Simulation summary

Compound	Symmetry	Case	Theory	Remark	Result
Heusler FeCo2Ge	Fm-3m, No. 225	Cu_Fe center, 1 of 8 replaced	r2SCAN+rVV10	-	DOS within ~0.4 eV of EF 0.280 states/eV per atom; spin polarisation in the vicinity of the Fermi level 22.89 %; net spin magnetization integrated over the cell 41.01 μ_B; maximum site-projected spin moment 3.075 μ_B
chalcopyrite AgAlSe2	-	-	r2SCAN	-	formation energy from the elements -0.7 eV per atom
CaScBi2	R-3m	-	PBEsol	-	DOS within ~0.4 eV of EF 0.584 states/eV per atom
Ba2Sr8Mg	C2/m	-	PBEsol	-	lowest zone-center optical phonon frequency (negative if imaginary) 37.71 1/cm
2H-TaSe2	-	-	HSE06+D3(BJ)	-	DOS within ~0.4 eV of EF 0.545 states/eV per atom
tetragonal Ba2AgO4 (0 0 1) surface	I4/mmm, No. 139	slab thickness = 19.3 Å	SevenNet-l3i5 (machine-learned potential)	-	E_surf 0.3 J m⁻²
trigonal KMgSbCl6	P312, No. 149	-	HSE06	-	bulk modulus K 16 GPa
tetragonal Ta2Ru (0 0 1) surface	I4/mmm, No. 139	slab thickness = 19.3 Å	r2SCAN	-	E_surf 3.9 J m⁻²
trigonal InSnVBr6	P312, No. 149	Cd_In center, 1 of 6 replaced	PBEsol+DMFT	-	largest local d moment surviving at long times in the paramagnet 2.669 μ_B; instantaneous d-shell moment (maximum over sites) 2.868 μ_B
delafossite YCuO2	R-3m, No. 166	Pb_Y center, 1 of 7 replaced	TM	-	net spin magnetization integrated over the cell 1 μ_B; maximum site-projected spin moment 0.118 μ_B
cubic TaRhCoZn (1 1 0) surface	F-43m, No. 216	slab thickness = 6.4 Å	optPBE-vdW	-	net spin moment 0.0 Bohr magnetons per atom
rhombohedral Fe3SnGe	R-3m, No. 166	-	PBEsol	-	mean atomic volume 14 Å³ per atom
triclinic Nb6WC2N5	P1, No. 1	neutral V_N center (site 3 of 5), 28 atoms per supercell	r2SCAN+D3(BJ)	-	DOS within ~0.4 eV of EF 0.262 states/eV per atom
TaTiNb5Pd	Immm	-	r2SCAN-L	-	calculated bandgap energy 0.0 eV
tetragonal YHfGe	P4/nmm, No. 129	neutral Y_Hf center, 24-atom cell, chemical potentials of the pure elements	PET-OMat-S (machine-learned potential)	-	formation energy E_f 0.4 eV
rhombohedral SnGe4SSe4	R3m, No. 160	-	PET-OMAD-S (machine-learned potential)	-	bulk modulus K 44 GPa
monoclinic Cu2ZrS3	P21/m, No. 11	-	LDA	doubtful: it includes the strain energy of another functional's geometry	formation energy from the elements -1.0 eV per atom
tetragonal Cr8Ru (1 1 0) surface	I4/mmm, No. 139	slab thickness = 12.1 Å	HSE06	-	DOS within ~0.2 eV of EF 0.704 states/eV per atom
monoclinic ZnSb2 (0 0 1) surface	P21/c, No. 14	slab thickness = 12.9 Å	LDA	doubtful: it includes the strain energy of another functional's geometry	E_surf 0.6 J m⁻²
tetragonal RuPtNi2Al4 (1 1 0) surface	P4mm, No. 99	slab thickness = 10.6 Å	HSE06	-	calculated bandgap energy 0.0 eV
orthorhombic FeCoPI	Pmm2, No. 25	2D sheet, 3-layer	PBEsol	-	DOS within ~0.2 eV of EF 0.626 states/eV per atom
monoclinic AuAsO3 (1 0 0) surface	C2/m, No. 12	slab thickness = 4.8 Å	LDA	-	electron affinity 5.4 eV
Mn8Co	I4/mmm	(101) surface, 9.4 Å film	MEAM (force field)	-	E_surf 1.6 J m⁻²
rhombohedral Zn2Cr3GaSe8	R-3m, No. 166	neutral Ga_Cr center, 28 atoms per supercell	r2SCAN+rVV10	not the ground state	net spin magnetization integrated over the cell 15 μ_B; maximum site-projected spin moment 3.013 μ_B